CoSi2 on Si(110), with segregated Au by DFT-r2SCAN -> specific interface energy γ$_i$ 1.01 J/m²
TiN(001) on TaN(10−10) (tungsten carbide structure) by r²SCAN+rVV10 -> separation work 1.66 J/m², effective work of adhesion min(W$_{sep}$, 2γ_metal) 1.66 J/m², Young contact angle θ$_Y$ 94 deg, interlayer distance at the interface 2.28 Å